mBJ predicts that Li3N [P6/mmm] has a median energy of optical excitations of 4.967 eV. DFT (PBEsol) predicts that Rb3SbF6 [R3] has a ΔEf of -2.64 eV atom⁻¹. MACE-MPA-0 (machine-learned potential) gives ordered Hg0.375Zn0.625S0.625Se0.375 [P3m1] (+1% biaxial strain in the (0001) plane) a volume per atom of 24.2 Å3/atom. TASK gives Mn4CuAl5 [P4/mmm] a magnetization M of 1.26 μ_B/atom. DFT (r2SCAN) predicts that RuPN [P2_1/c] (remark: doubtful) has a ΔEf of -0.19 eV atom⁻¹. DFT (PBEsol) predicts that cotunnite HfO2 [Pnma] (-1.5% biaxial strain in the (001) plane) has an electron effective mass of 0.80 mₑ. SCAN predicts that Ge2S5 [C2/m] has a ΔEf of 0.04 eV atom⁻¹. PET-OMat-S (machine-learned potential) gives Hg3S2Se [I-4m2] a relative energy taking the P-4m2 atomic ordering with 22% unlike-species pairs as zero of 0.452 meV atom⁻¹. DFT (r2SCAN) gives Li3NbS2Se2 [Cc] (Cc order with 67% unlike pairs) a ΔEf of -1.26 eV atom⁻¹. DFT (PBEsol) predicts that Ru [R-3m] has a computed band-gap energy of 0.00 eV. In experiments on Ru (hexagonal, P63/mmc), the band gap is 0 eV (a metal, no gap). hybrid DFT (HSE06) predicts that M-Nb2O5 [I4/mmm] (+1% uniaxial strain along [110]) has an average transverse strain of -0.192 %. DFT (PBEsol) predicts that Ir3Rh3Pt2Al8 [Fmm2] (Fmm2 order with 71% unlike pairs) has an electronic density of states near the Fermi level (within about 0.4 eV) of 0.268 states/eV per atom and a relative energy taking the Fmm2 atomic ordering with 57% unlike-species pairs as zero of -4.628 meV atom⁻¹. DFT (PBEsol) gives NaLaZr2O6 [R3] (-2.25% uniaxial strain along [1-100], other dimensions held) a strain energy of 6.051 meV atom⁻¹ and a uniaxial tensile stress (negative in compression) of -6.083 GPa. DFT (PBEsol) predicts that Sc2HfN3 [P-3m1] has a ΔEf of -2.09 eV atom⁻¹. rVV10 predicts that CBrN [Pmmn] (on the lattice of CClN) has an average nearest-neighbor distance of 1.378 angstrom and a mean first-shell distance at the Br site of 1.800 angstrom. hybrid DFT (HSE06) gives SnZnSSe [P3m1] (+2% biaxial strain in the (0001) plane) (remark: doubtful) an electron effective mass of 0.16 mₑ.